Q: What does dielectric-dependent PBE0 give for a Ga0.6Si0.4O1.7 gate dielectric on GaN (remark: a learned potential made the glass)?
A: The computed insulator gap is 6.386 eV.

Q: What does dielectric-dependent PBE0 give for a Si0.2Zr0.8O2 gate dielectric on 4H-SiC (remark: a learned potential made the glass)?
A: The computed insulator gap is 6.102 eV.

Task: estimate the dielectric-dependent PBE0 result for a Tm2O3 gate dielectric on 4H-SiC (remark: a learned potential made the glass; 4f levels left out).
Answer: computed insulator gap 5.660 eV

Q: What does dielectric-dependent PBE0 give for amorphous Lu0.8Hf0.2O1.6 on monolayer WS2 (remark: a learned potential made the glass; this method failed its lab check)?
A: The computed insulator gap is 5.814 eV.